First-principles data

HSE06 ΔSCF on r2SCAN+rVV10 geometries run on bare anatase TiO2(101), surface Ti atom (bonded to 5 O, and to S of the adsorbate; 0.8 Å below the adsorbate-free surface's top heavy atom) beside intact adsorbed MeSH, coverage 0.86 per nm² (remark: its lab check passed, but had no case like this; less sure for a transition metal in a compound) finished: core-level Ti 2p3/2 binding-energy shift (relative to the substrate's own line) = -0.17 eV